Simulation summary

| formula | symmetry | system | functional | calculated gap between filled and empty levels [eV] |
|---|---|---|---|---|
| CuScSrTe3 | P2_1/m | Te(Cu)^0, 24-atom simulation cell | GGA-PBEsol | 0.000 |